Simulation summary

InGa₂As₂Sb (space group I-4m2, tetragonal), Si_Ga, 1-in-10 replacement; r2SCAN; calculated gap between filled and empty levels: 0.000 eV
Sr₃Si₂As₄ (space group C2/c, monoclinic); HSE06; calculated smallest direct gap: 1.562 eV
Cr₈Rh (space group I4/mmm, tetragonal); r²SCAN+rVV10; volume: 11.6 Å³ per atom
TaNi₆Zn (space group P-6m2, hexagonal); HISS; density of states within about 0.4 eV of the Fermi level: 0.289 states/eV per atom
K₂CuVSe₄ (space group Fddd, orthorhombic), (100)-oriented surface, 4.2 Å thin film; r2SCAN; mean distance to the nearest neighbour: 2.568 Å; distance between the film's outermost nuclei: 4.952 Å; shortest distance between two atoms: 2.282 Å
In₃GaTe₂S₂ (space group Pm, monoclinic); r²SCAN+D3(BJ) (remark: doubtful); hole mass (harmonic mean over directions): 0.361 m_e
Ruddlesden-Popper Ba2ZrO4 (space group I4/mmm); HSE06; calculated widest gap near the Fermi level: 4.606 eV; calculated gap between filled and empty levels: 4.606 eV
V₄Rh₅ (space group I4/mmm, tetragonal), (100)-oriented surface, 8.0 Å thin film; HSE06; density of states within about 0.2 eV of the Fermi level: 0.903 states/eV per atom
YNi₃Si₃ (space group I4/mmm, tetragonal), Cu_Ni (5-fold site), 1-in-12 replacement; r2SCAN; density of states within about 0.4 eV of the Fermi level: 0.349 states/eV per atom
Au₄Si (space group C222₁, orthorhombic); vdW-DF-C09; density of states within about 0.4 eV of the Fermi level: 0.149 states/eV per atom
LaYTaNbO₈ (space group C2, monoclinic); optB88-vdW; formation energy: -3.65 eV per atom
MgBe₂N₂ (space group P-3m1, trigonal), (10-11)-oriented surface, 11.4 Å thin film; HISS (remark: doubtful: it includes the strain energy of another functional's geometry); surface energy: 1.24 J/m²